r²SCAN predicts that single-layer SnS-type SnGeSe2 with upper Ge/Se and lower Sn/Se atoms (diagonal polar distortion, relaxed lattice parameters) (remark: not checked against measurements) has an energy relative to the polar phase of 72.37 meV per 4-atom cell.

DFT-LDA predicts that SnS-structured monolayer PbSnSeTe with Sn and Se uppermost and Pb and Te lowermost (with the ferroelectric distortion removed, ferroelectric-phase lattice kept) (remark: not checked against measurements) has an energy relative to the polar phase of 36.91 meV per 4-atom cell.